Calculated properties

We ran PET-OMat-S (machine-learned potential) on Fe2Zr2CSi2 (C2/m, monoclinic) and found that its lowest zone-centre optic mode frequency (negative when imaginary) is 192.4 1/cm.

When the (11-20) surface of CaTlSbCl6 (P312) (7.0 Å film) is calculated with hybrid DFT (HSE06), the calculated energy band gap is 4.27 eV.

We ran hybrid DFT (HSE06) on neutral H_i in Ti4NbMo3C4 (R3m, rhombohedral) (24-atom simulation cell, with respect to the elemental phases) (remark: doubtful: it includes the strain energy of another functional's geometry) and found that its formation energy E_f is -0.75 eV.

When a (110) slab of Sr2PdCuAs4 (about 8 Å thick, orientation given in the ordered crystal's axes, with platinum in place of the outermost palladium) is calculated with DFT (PBEsol), the WF is 3.81 eV.

When the (110) facet of Mg2Y3Au2AgIn (Amm2, orthorhombic) (d_slab = 5.8 Å) is calculated with optPBE-vdW, the WF is 3.49 eV.

We ran DFT (PBEsol) on Ga_Sn (next to 4 Hf, 4 Nb and 1 Zr) in ordered Hf0.5Zr0.5NbSn (I4mm, tetragonal) (site fraction 1/10) and found that its N(E) within ~0.4 eV of E_F is 0.610 states/eV per atom.

We ran WC on the (100) surface of BaAu2GaSi (P4/nmm) (9.1 Å film) (remark: doubtful) and found that its N(E) within ~0.2 eV of E_F is 0.523 states/eV per atom.

When La4Pt2AuPb (Pmm2) is calculated with DFT (r2SCAN), the lattice parameter a is 4.226 Å, the unit-cell parameter b is 4.598 Å, the length of lattice vector c is 11.53 Å, the density is 10.00 g cm⁻³, the average nearest-neighbor distance ⟨d_NN⟩ is 3.046 Å and the mean Au–neighbor distance (9 nearest neighbors) is 3.152 Å.

When ordered Ge4RuAs0.5P3.5 (P1, triclinic) (distant dopant pair) is calculated with rev-vdW-DF2, the calculated widest gap in the density of states around E_F is 0.970 eV and the calculated E_LUMO − E_HOMO is 0.970 eV.

We ran HSE12 on the (11-20) surface of MgZnS2 (P3m1) (5.8 Å film) and found that its electron affinity (EA) is 2.67 eV.

We ran DFT (PBEsol) on a (110) slab of Ca5Zn4Ge (about 10 Å thick, orientation given in the ordered crystal's axes, with magnesium in place of the outermost calcium) and found that its average nearest-neighbor distance ⟨d_NN⟩ is 2.854 Å, its separation of the outermost nuclei along the surface normal is 7.419 Å and its d_NN between a substituted site and the rest of the film is 2.743 Å.

We ran r2SCAN+D3(BJ) on a freestanding sheet of γ-H4NBr (P4/nmm, tetragonal) (thickness of 2 layers) and found that its orientationally averaged effective hole mass (harmonic average) is 8.190 m_0.

When InCr4CoSe8 (F-43m) is calculated with N12, the N(E) within ~0.4 eV of E_F is 0.464 states/eV per atom, the spin polarisation of the electronic states near the Fermi level is 50.70 % and the largest single-site spin moment (m_max) is 2.778 μB.

We ran DFT (r2SCAN) on the (10-11) facet of Y4Pd2Ag (R-3m, rhombohedral) (d_slab = 4.2 Å) and found that its N(E) within ~0.2 eV of E_F is 0.963 states/eV per atom.

We ran r2SCAN+D3(BJ) on a freestanding sheet of ordered Sn0.6Ge0.4S0.4Se1.6 (Cm, monoclinic) (thickness of 2 layers) (remark: doubtful) and found that its ionization potential is 6.20 eV.

We ran DFT (r2SCAN) on K2AgAuZrTe4 (C222, orthorhombic) and found that its shear sound speed (polycrystalline) is 1.232 km s⁻¹ and its Debye temperature from elastic constants is 127.6 K.